At the SG4 level, the (001) surface plane of orthorhombic UB2C (8.1 Å thick) shows an electron work function of 4.37 eV.

According to r²SCAN, a neutral Al-on-Ga antisite (site 2 of 2) in Ga3AlN2P2 (Amm2) (32-atom cell, from the pure elements) has a formation energy of -1.10 eV.

At the r2SCAN+D3(BJ) level, a neutral missing Ti atom (VTi) (site 2 of 2) in Ti4SnTe8 (R-3m) (simulation box of 26 atoms) shows a computed E_LUMO − E_HOMO of 0.000 eV.

At the r²SCAN level, Ge substituting for Al in W3Mo3Al2 (R32) (1 in 8) shows a substitution energy E_sub of 0.50 eV.

At the HSE level, the (010) surface of Ba2Y2O5 (C2/m) (6.4 Å film) shows a computed energy gap of 3.22 eV.

At the mBEEF level, W substituting for Cr in CrTi2MoN4 (P3m1) (1 in 4) (remark: doubtful: it includes the strain energy of another functional's geometry) shows a substitution energy E_sub of -0.59 eV.

At the PET-OMat-S (machine-learned potential) level, InSn3Se4 (P4/mmm) shows a B_0 of 46 GPa.

At the HSE level, the (10-10) surface plane of YAgSn (P63mc) (4.0 Å thick) shows a mean density of states in a window of roughly ±0.2 eV centred on E_F of 0.376 states/eV per atom.

At the AM05 level, Na2Li2ZrS3O (Cm) (remark: doubtful: it includes the strain energy of another functional's geometry) shows a formation energy per atom of -1.62 eV/atom.

At the LDA level, a neutral interstitial F atom (F_i) in In3Ga4P5As2 (Cm) (simulation box of 42 atoms) (remark: doubtful) shows a net magnetic moment of the simulation cell (spin only) of 0.001 μB and a maximum local spin moment of 0.000 μB.

At the r²SCAN level, Al on the Mo site (AlMo) in gamma-MoC (1/18 substitution) shows a substitution energy E_sub of 2.84 eV.

According to HSE12, a free-standing 2D crystal of AuHS (Aem2) (1-layer slab) has a computed direct band gap of 3.367 eV.

According to HISS, the (10-11) surface of Pd2AuBi4 (R-3m) (7.8 Å film) (remark: doubtful) has an electron work function of 4.37 eV.

At the HSE level, N on the O site (NO) (site 1 of 4) in LiScAs2O7 (C2) (1/21 substitution) shows a computed E_LUMO − E_HOMO of 2.959 eV, a net magnetic moment of the simulation cell (spin only) of 1 μB and a maximum local spin moment of 0.672 μB.

According to HISS, Ti4Nb4Mo4Co3Cu (P-43m) has a computed energy gap of 0.00 eV.

At the HSE12 level, KInTe2 (I4/mcm) shows a computed max. energy gap near E_F of 2.120 eV and a computed E_LUMO − E_HOMO of 2.120 eV.

At the r²SCAN level, Ta on the Ti site (TaTi) (11-fold site) in Ti2Sn (P63/mmc) (1/24 substitution) shows a mean density of states in a window of roughly ±0.4 eV centred on E_F of 0.841 states/eV per atom.

According to HSE, Y substituting for Nb in D022 NbPd3 (I4/mmm) (1 in 9) has a mean density of states in a window of roughly ±0.4 eV centred on E_F of 0.325 states/eV per atom.

According to GGA-PBEsol, the (001) surface plane of theta-Al2O3 (C2/m) (10.9 Å thick) has an EA of 3.85 eV. In experiments on Al2O3 (phase not stated), the electron affinity is 1.92 eV.

According to r²SCAN, the (11-20) surface plane of VMo3Ga2C2 (P3m1) (7.5 Å thick) has an average nearest-neighbour interatomic distance of 2.176 Å, a slab thickness d between the centres of the outermost atoms of 6.284 Å and a minimum atomic pair distance r_min of 1.909 Å.

According to GGA-PBEsol, the (10-10) surface plane of V4Au2CN (P-3m1) (7.6 Å thick) has a mean density of states in a window of roughly ±0.2 eV centred on E_F of 0.866 states/eV per atom.

At the r²SCAN level, Y on the Sc site (YSc) (site 2 of 4) in Sc6CoAg2 (Amm2) (1/18 substitution) (remark: doubtful: the cells may differ in a second way, such as a distortion that only some of them made, so their differences needn't come from the stated change) shows a cell length a of 3.604 Å, a length of lattice vector b of 13.21 Å, a unit-cell edge length c of 8.037 Å, a doped-site bond distance d_avg, averaged over the 2 nearest neighbours of 2.895 Å and a change in average atomic volume of 1.776 %.

At the r²SCAN level, Hf on the Sr site (HfSr) (next to 2 Mg and 5 Zn) in Sr4MgZn3 (Pmm2) (1/16 substitution) shows a doped-site bond distance d_avg, averaged over the 7 nearest neighbours of 2.973 Å and a change in average atomic volume of -4.444 %.

At the r2SCAN+SOC level, a neutral Zn interstitial in La2Zn4Ga3Sn (P-4m2) (30-atom cell, from the pure elements) (remark: doubtful: it includes the strain energy of another functional's geometry) shows a formation energy of 2.18 eV.

According to SCAN, Mo substituting for Nb (next to 2 As and 4 P) in TaNb3As2P2 (P1) (1 in 9) (remark: doubtful: it includes the strain energy of another functional's geometry) has a substitution energy E_sub of 1.02 eV.

According to optB88-vdW, a neutral interstitial C atom (C_i) in TaPd6Te (P4/mmm) (simulation box of 32 atoms) has a mean density of states in a window of roughly ±0.4 eV centred on E_F of 0.506 states/eV per atom.

At the MACE-MPA-0 (machine-learned potential) level, Ca4CoNi3O4 (Fmmm) shows a VRH shear modulus G of 37.19 GPa, an aggregate Young's modulus Y (VRH) of 97.00 GPa, a highest phonon frequency at q = 0 for the cell used in the calculation of 646.0 cm⁻¹, a mixing energy relative to CaNiO and CaCoO in the P42/mmc structure of -6.719 meV atom⁻¹, an isotropic Poisson ratio (VRH) of 0.304 and a polycrystalline longitudinal elastic wave velocity v_l of 5.782 km/s.

At the r2SCAN+rVV10 level, In on the Zr site (InZr) (6-fold site) in hexagonal ZrO (1/18 substitution) shows a mean density of states in a window of roughly ±0.4 eV centred on E_F of 0.177 states/eV per atom.

At the r²SCAN level, BaSrSnGeN4 (I-4) shows a B_0 of 101 GPa.

At the PET-OMat-S (machine-learned potential) level, HfZr2AuN (P4/mmm) shows a θ_D from the mean sound velocity of 320.7 K.

According to HSE, a neutral interstitial B atom (B_i) in C15 Mg2Th (simulation box of 24 atoms) has a mean density of states in a window of roughly ±0.4 eV centred on E_F of 0.724 states/eV per atom.

According to r2SCAN+rVV10, a neutral missing Pd atom (VPd) (11-fold site) in Pd5SnSe (P4/mmm) (simulation box of 28 atoms) has a mean density of states in a window of roughly ±0.4 eV centred on E_F of 0.512 states/eV per atom.